When substitutional vanadium on the Si site in β-silicon nitride (P6$_{3}$/m, hexagonal) (net spin 2 μB at charge -1 and 3 μB at charge -2) is calculated with HISS (remark: such barriers missed their lab check, and real ones can be far lower), the classical capture barrier from the configuration-coordinate curves (electron capture at charge -1) is 0.04 eV and the Marcus capture barrier (electron capture at charge -1) is 0.03 eV.
We ran HISS on Ir on Ga's site in wurtzite GaN (P63mc) (net spin 2 μB at charge 0 and 3 μB at charge -1) (remark: such barriers missed their lab check, and real ones can be far lower) and found that its classical capture barrier from the configuration-coordinate curves (electron capture at charge 0) is 0.09 eV, its Marcus capture barrier (electron capture at charge 0) is 0.09 eV and its Marcus capture barrier (hole capture at charge -1) is 1.51 eV.
When an interstitial Mo atom ($\mathrm{Mo_{i}}$) in baddeleyite-type hafnia (net spin 1 μB at charge -3 and 0 μB at charge -4) is calculated with HISS (remark: one charge is never the lowest (negative U); such barriers missed their lab check, and real ones can be far lower), the classical capture barrier from the configuration-coordinate curves (electron capture at charge -3) is 0.23 eV and the Marcus capture barrier (electron capture at charge -3) is 0.18 eV.
We ran HISS on the O vacancy complexed with the In vacancy ($\mathrm{V_{O}}$–$\mathrm{V_{In}}$) in IGZO (P2/m, monoclinic) (with its cations ordered, on the In site with 6 O neighbours at a mean 2.19 Å and the O site with 3 In + 1 Zn neighbours at a mean 2.12 Å, net spin 1 μB at charge +2 and 2 μB at charge +1, in a metastable form at charge +1) (remark: one charge is never the lowest (negative U); from an extrapolated curve; such barriers missed their lab check, and real ones can be far lower) and found that its classical capture barrier from the configuration-coordinate curves (electron capture at charge +2) is 0.11 eV, its Marcus capture barrier (electron capture at charge +2) is 0.13 eV and its Marcus capture barrier (hole capture at charge +1) is 1.66 eV.
We ran HISS on substitutional Cu on the Ga site ($\mathrm{Cu_{Ga}}$) in beta-gallium(III) oxide (on the Ga site with 6 O neighbours at a mean 2.00 Å, net spin 2 μB at charge 0 and 1 μB at charge -1) (remark: the host also self-traps holes; such barriers missed their lab check, and real ones can be far lower) and found that its classical capture barrier from the configuration-coordinate curves (hole capture at charge -1) is 0.45 eV and its Marcus capture barrier (hole capture at charge -1) is 0.33 eV.
When an interstitial N atom ($\mathrm{N_{i}}$) in alpha-quartz silica (net spin 1 μB at charge -2 and 0 μB at charge -3, in a metastable form at charge -3) is calculated with HSE06 (remark: one charge is never the lowest (negative U); an unsure charge correction; one vibration describes it poorly; such barriers missed their lab check, and real ones can be far lower), the classical capture barrier from the configuration-coordinate curves (electron capture at charge -2) is 0.34 eV, the Marcus capture barrier (electron capture at charge -2) is 0.14 eV and the Marcus capture barrier (hole capture at charge -3) is 2.39 eV.
We ran r²SCAN on substitutional Ta on the Si site ($\mathrm{Ta_{Si}}$) in 4H-silicon carbide (on the quasi-cubic site of Si, net spin 1 μB at charge 0 and 2 μB at charge -1) (remark: one charge would lose its carrier to a band; the carrier changes its orbital on the way; such barriers missed their lab check, and real ones can be far lower) and found that its classical capture barrier from the configuration-coordinate curves (electron capture at charge 0) is 0.14 eV and its Marcus capture barrier (electron capture at charge 0) is 0.14 eV.
We ran DD-r²SCAN on interstitial Ge in diamond cubic Si (Fd-3m) (net spin 0 μB at charge 0 and 1 μB at charge -1) (remark: from an extrapolated curve; such barriers missed their lab check, and real ones can be far lower) and found that its classical capture barrier from the configuration-coordinate curves (electron capture at charge 0) is 0.00 eV.
When substitutional Hg on the Zr site ($\mathrm{Hg_{Zr}}$) in monoclinic zirconium dioxide (P2$_{1}$/c, monoclinic) (net spin 1 μB at charge +1 and 0 μB at charge 0, in a metastable form at charge +1) is calculated with r²SCAN (remark: such barriers missed their lab check, and real ones can be far lower), the classical capture barrier from the configuration-coordinate curves (electron capture at charge +1) is 2.49 eV.
We ran HISS on substitutional Si on the P site ($\mathrm{Si_{P}}$) in indium phosphide (net spin 1 μB at charge 0 and 0 μB at charge -1) (remark: such barriers missed their lab check, and real ones can be far lower) and found that its classical capture barrier from the configuration-coordinate curves (electron capture at charge 0) is 0.66 eV.